DFT results

formula; symmetry; theory; remark; undoped carriers of each sign (600 K) [per cm³]; undoped carriers of each sign (900 K) [per cm³]
Al₂CaC₂; No. 164; r2SCAN + SOC; The undoped crystal's own electrons and holes change the coefficient by 10 μV/K or more up to 10¹⁸ per cm³ at 900 K, and the second set's often at heavier doping and lower temperature too. Those values hang on the gap, and on giving electrons and holes the same relaxation time. r2SCAN usually makes a gap too narrow. HSE06 gives these bands a gap of 1.59 eV; 2.8e+15; 2.1e+17